Calculated properties

formula; system; functional; remark; result
amorphous In-Zn-O with In:Zn = 2:1; O atom (neighbours In at 2.07 Å (which has 5 O), In at 2.08 Å (6 O), In at 2.14 Å (6 O), Zn at 2.20 Å (5 O)), pristine structure from quench run 8, 1 eV line broadening, absolute energy scale set by the measured peak of ZnO; r2SCAN with a full core hole; "not checked against measurements; a learned potential made the glass"; "O K-edge absorption cross section at the 1st of 3 peaks 0.93 Mb; oxygen K-edge photoabsorption cross section at peak 2 of 3 0.82 Mb; O K-edge XAS peak height (absolute cross section, 3rd of 3 peaks) 0.86 Mb"
amorphous InGaZnO_x (In/Ga/Zn molar ratio 2/1/3); O atom (neighbours Zn at 1.93 Å (which has 4 O), Zn at 1.96 Å (5 O), Zn at 1.99 Å (4 O), Zn at 2.06 Å (4 O)), pristine structure from quench run 5, 1 eV line broadening, absolute energy scale set by the measured peak of ZnO; r2SCAN with half a core hole; "not checked against measurements; a learned potential made the glass"; "O K-edge absorption cross section at the 1st of 2 peaks 1.39 Mb; oxygen K-edge photoabsorption cross section at peak 2 of 2 0.46 Mb"